Computed values

With r2SCAN shifted to the HSE06 gap, we obtain for BaYScO4 in Pnma a refractive index na at 589 nm of 2.01, a refractive index along the b axis at 589 nm of 2.00 and an index of refraction for c-polarized light (589 nm) of 2.01. Calculations on PdHfF6 in R-3 with r2SCAN shifted to the HSE06 gap yield a refractive index for 589 nm light polarised normal to the c axis of 1.56 and an index of refraction for c-polarized light (589 nm) of 1.58. Calculations on BaAg₂GeSe₃S in P1 with r2SCAN+rVV10 shifted to the HSE06 gap yield a refractive index for 589 nm light polarised at an angle of 47° to the a-axis of 2.67, a refractive index at 589 nm in a direction 39° from the b axis of 2.89 and a refractive index at 44° from [001] at a wavelength of 589 nm of 2.92. With r2SCAN shifted to the HSE06 gap with spin–orbit coupling, we obtain for Sr₄BiO(PO₄)₃ in P2₁/m a refractive index along the b axis at 589 nm of 1.77, a refractive index for 589 nm light polarised at an angle of 24° to the a-axis of 1.78 and a refractive index at 54° from [001] at a wavelength of 589 nm of 1.81. With r2SCAN+rVV10 shifted to the HSE06 gap, we obtain for BaAu2SnSeS3 in P1 a refractive index at 51° from [001] at a wavelength of 589 nm of 2.71, a refractive index at 589 nm in a direction 40° from the b axis of 2.91 and a refractive index for 589 nm light polarised at an angle of 45° to the a-axis of 2.97. With r2SCAN+rVV10 shifted to the HSE06 gap, we obtain for C₆H₄Cl₂O₂S in P2₁/c a refractive index for 589 nm light polarised at an angle of 38° to the a-axis of 1.68, a refractive index along the b axis at 589 nm of 1.90 and a refractive index at 39° from [001] at a wavelength of 589 nm of 1.95. Calculations on Na₂C₆O₆S₂Cl₄·2H₂O in P2₁/c with r2SCAN+rVV10 shifted to the HSE06 gap yield an index of refraction for c-polarized light (589 nm) of 1.75, a refractive index along the b axis at 589 nm of 1.82 and a refractive index n at 589 nm for polarisation normal to (100) of 1.86. Calculations on the lithium iron tin oxide Li₄FeSnO₆ in C2 with r2SCAN+U shifted to the HSE06 gap yield a refractive index at 43° from [001] at a wavelength of 589 nm of 1.77, a refractive index along the b axis at 589 nm of 2.00 and a refractive index for 589 nm light polarised at an angle of 24° to the a-axis of 2.51. Calculations on the copper scandium selenide CuScSe₂ in C2/m with r2SCAN shifted to the HSE06 gap yield a 589 nm index of refraction with vibration direction approximately normal to (100) of 3.59, a refractive index along the b axis at 589 nm of 3.76 and a refractive index at 5° from [001] at a wavelength of 589 nm of 3.94. With r2SCAN shifted to the HSE06 gap, we obtain for Tb(SeO₃)Cl in Pnma a refractive index na at 589 nm of 1.76, a refractive index along the b axis at 589 nm of 1.81 and an index of refraction for c-polarized light (589 nm) of 1.87. Calculations on C₁₇H₁₁N₅O₂ in P1̄ with r2SCAN+rVV10 shifted to the HSE06 gap yield a refractive index for 589 nm light polarised at an angle of 10° to the a-axis of 1.59, a refractive index at 36° from [001] at a wavelength of 589 nm of 2.09 and a refractive index at 589 nm in a direction 50° from the b axis of 3.57. With r2SCAN+rVV10 shifted to the HSE06 gap, we obtain for C4H10Cl4NbS2 in P21 a refractive index along the b axis at 589 nm of 1.75, a refractive index at 19° from [001] at a wavelength of 589 nm of 1.80 and a refractive index for 589 nm light polarised at an angle of 44° to the a-axis of 1.87.